First-principles data

[PBEsol] theta-TaN (space group P-6m2), W migration by the vacancy mechanism, path: the lowest for long-range travel along one line, on Ta's site, paired with a vacancy of Ta (remark: a rival form or path lies close; not checked against measurements): ΔP_min, lowest principal value of the transition-state elastic dipole tensor less the orientational average of the ground-state one (P > 0 for expansion) = -2.5 eV, middle eigenvalue of ΔP = P_saddle − ⟨P_ground state⟩, with ⟨ ⟩ the average over orientations (positive for lattice expansion) = 8.3 eV, largest eigenvalue of ΔPij = Pij(saddle) − ⟨Pij(ground state)⟩ averaged over orientations (positive for lattice expansion) = 15.3 eV